{"compound": "trigonal AsB2P", "space_group": "P3m1", "system": "superlattice with a 3 + 3 repeat", "method": "r2SCAN", "mean κ_lat (T = 300 K) [W m⁻¹ K⁻¹]": 312.9, "basal-plane (⊥ c) lattice thermal conductivity at T = 300 K [W m⁻¹ K⁻¹]": 421.9, "c-axis phonon thermal conductivity κ_ph at T = 300 K [W m⁻¹ K⁻¹]": 94.95, "κ_l,avg (300 K, no isotope scattering) [W m⁻¹ K⁻¹]": 337.0}